* interstitial O2 molecule in amorphous In-Ga-Zn oxide (In:Ga:Zn = 2:1:2): DD-PBE0 (remark: a learned potential made the glass; not checked against measurements, and a related check on crystals missed) std. dev. of the (0/-2) CTL over sites bordering voids 0.25 eV, std. dev. of the (-1/-2) CTL over sites bordering voids 0.38 eV
* molecular O2 interstitial defect in amorphous GaZnO (Ga/Zn = 2/1): HSE06 (remark: a learned potential made the glass; not checked against measurements, and a related check on crystals missed) std. dev. of the (0/-2) CTL over sites bordering voids 0.32 eV, std. dev. of the (0/-1) CTL over sites bordering voids 0.46 eV, std. dev. of the (-1/-2) CTL over sites bordering voids 0.32 eV